Simulation summary

Be on Ti's site in amorphous TiB2, mean over sites; r2SCAN (remark: not checked against measurements; a learned potential made the glass; some hops differ from the host atom's; some hops end in hardly any well; sites were chosen for an easy hop of the host's atom); activation energy offset from titanium self-diffusion by vacancy hopping (migration energy difference minus vacancy binding energy): -1.30 eV